First-principles data

Task: estimate the RPBE ΔSCF on r2SCAN+rVV10 geometries result for a surface W atom (bonded to 10 W, and to 2 C of the adsorbate; 0.1 Å above the adsorbate-free surface's top heavy atom) beside intact adsorbed pyrrole on bare W(110) surface (adsorbate coverage of 0.88 per nm²) (remark: its lab check passed, but had no case like this).
Answer: BE(W 4f7/2) relative to the Fermi edge with single-line experimental calibration 31.49 eV and binding energy offset of the tungsten 4f7/2 photoemission peak from the substrate's own peak 0.09 eV